Calculated properties

We ran LDA on MgSnSb2 (space group R3m) and found that its average DOS within approximately ±0.4 eV of the Fermi level is 0.216 states/eV per atom.